DFT results

We ran r2SCAN on LiHS in Fdd2, #43 and found that its density is 1.37 g/cm³, its energy above competing phases is 42 meV/atom and its cohesive energy is 3.12 eV/atom. As measured, LiHS (P42/mmc) has a density of 1.38 g/cm³.